Computed values

tungsten hafnium telluride WHfTe4 (space group P3m1) by r2SCAN+rVV10 -> density of electronic states g(E) within roughly 0.2 eV on either side of the Fermi level 0.303 states/eV per atom
platinum by TPSS -> density of electronic states g(E) within roughly 0.2 eV on either side of the Fermi level 1.810 states/eV per atom, average Fermi velocity 4.232 10⁵ m/s, polycrystalline shear modulus in the Voigt-Reuss-Hill approximation 59.88 GPa, Hill-averaged Young's modulus 167.4 GPa, stiffness matrix element C11 332.2 GPa, stiffness matrix element C12 242.4 GPa [measured: shear modulus 64.1 GPa, Young's modulus 168 GPa (fcc), C11 347 GPa (cubic, single crystal, 298 K), C12 250.7 GPa (cubic, single crystal)]